Within HSE06+D3(BJ), ZrSSe (space group P3m1, trigonal) (at 4.5 GPa) is found to have a theoretical bandgap of 0.8 eV. Experiment gives ZrSSe (P-3m1) a band gap of 1.46 eV (single crystal, n-type, approximate).

Within SG4, V2CGa (space group R-3m, rhombohedral) is found to have an electronic density of states near the Fermi level (within about 0.2 eV) of 0.608 states/eV per atom and an average vF of 3.191 10⁵ m/s.

rhombohedral nickel carbide (+2.4% biaxial strain in the (0001) plane) was studied in HSE06 hybrid DFT, where its theoretical bandgap equals 0.0 eV.

hexagonal WC (space group P-6m2) (+3% biaxial strain in the (11-20) plane) was studied in r2SCAN meta-GGA (remark: without LO-TO splitting), where its maximum zone-center phonon frequency (no LO-TO splitting) equals 585 cm⁻¹.